DFT results

compound & case & theory & remark & result \\
\hline
F at the coincidence interface of Rh(111) with N-terminated wurtzite AlN(000-1) & most stable site, one solute atom per 0.75 nm², matched at 4:3 surface cells, rotated by 30°, AlN strained by -0.1% and -0.1% & DFT (r2SCAN) & an idealized interface, with no sites tried inside the AlN & minimum F-Al distance from the solute 1.95 Å; minimum F-Rh distance from the solute 2.25 Å; minimum F-N distance from the solute 2.52 Å; Bader charge on the F solute atom -0.79 e; Voronoi volume V$_V$ of solute F 12.6 Å^3 \\
interstitial F at the metastable form of the coincidence interface of RuAl(110) with O-terminated α-quartz SiO2(0001) & site of lowest segregation energy, one solute atom per 1.26 nm², near-coincidence match of 10:6 surface cells, in-plane rotation 0°, misfit accommodated by straining SiO$_2$ 1.1% and -1% & DFT (r2SCAN) & an idealized interface, with no sites tried inside the SiO2; the partner has distorted; the clean interface may be only metastable; may not be fully relaxed; the host has moments that may be an artifact; the interface was relaxed in a higher electronic state & minimum F-Al distance from the solute 1.77 Å; Bader charge on the F solute atom -0.94 e; Voronoi volume V$_V$ of solute F 14.5 Å^3 \\
RhAl (CsCl prototype), Σ3 (111)[1$\bar{1}$0] symmetric tilt GB, F interstitial & lowest-energy site, one solute atom per 0.61 nm² & DFT (r2SCAN) & - & minimum F-Al distance from the solute 1.78 Å; Voronoi volume V$_V$ of solute F 12.0 Å^3 \\
interstitial F at the coincidence interface of RuAl(110) with Ti-terminated TiN(111) & site of lowest segregation energy, one solute atom per 1.64 nm², near-coincidence match of 13:21 surface cells, in-plane rotation 11.3°, misfit accommodated by straining TiN 1.7% and -1.2% & DFT (r2SCAN) & an idealized interface, with no sites tried inside the TiN & minimum F-Al distance from the solute 1.98 Å; minimum F-Ti distance from the solute 2.02 Å; minimum F-Ru distance from the solute 2.27 Å; minimum F-N distance from the solute 2.65 Å; Bader charge on the F solute atom -0.91 e; Hirshfeld-partitioned magnetic moment of solute F 0.00 μ_B \\
interstitial F at the Σ11 (113)[1-10] symmetric tilt grain boundary in L12 Al3Sc & lowest-energy site, one solute atom per 1.11 nm² & DFT (r2SCAN) & - & minimum F-Al distance from the solute 1.80 Å; minimum F-Sc distance from the solute 2.05 Å; Bader charge on the F solute atom -0.98 e; Voronoi volume V$_V$ of solute F 13.9 Å^3 \\